formula & method & V-H distance (new bond, first product) [Å] & Mayer bond order of the first product's new vanadium–hydrogen bond & q_V (Hirshfeld, product 1) [e] & length of the newly formed Si–Cl bond in the second product [Å] & BO_Mayer(Si–Cl) of the new bond in product 2 & Hirshfeld charge of the reaction-site Si atom in the second product [e] \\
\hline
ligand-exchange pathway from VOCl3 + Si2H6 to VH(O)Cl2 + SiH3SiH2Cl in the gas phase & ωB97X-D3(BJ) & 1.59 & 0.93 & 0.46 & 2.06 & 1.11 & 0.25 \\